Computed values

At the r2SCAN+rVV10 level, Ta6ZrC7 (Immm) shows a formation energy per atom of -0.81 eV per atom.

According to revPBE, NiTi₂S₂Se₂ (C2/m, #12) (remark: doubtful: it includes the strain energy of another functional's geometry) has a formation energy per atom of -0.97 eV per atom.

At the PBE level, Pd₅Ni₂Cu₃B₂ (F4̄3m, #216) shows a formation energy per atom of -0.12 eV per atom.

At the revTPSS level, Ba2TiHfO6 (Fm-3m) (remark: doubtful: it includes the strain energy of another functional's geometry) shows a formation energy per atom of -3.27 eV per atom.